According to PET-OMat-S (machine-learned potential), trigonal MnPb2Se2Te [#156] has an elastic tensor component C44 of 25.88 GPa.

According to rev-vdW-DF2, a sheet of MoTe2 (two layers, turned 180°, Te over a hollow) has a lattice parameter a of 3.535 Å, a mean nearest-neighbour distance of 2.730 Å, a geometric thickness (center to center of the outermost atoms) of 10.84 Å and a center-to-center interlayer distance of 7.217 Å.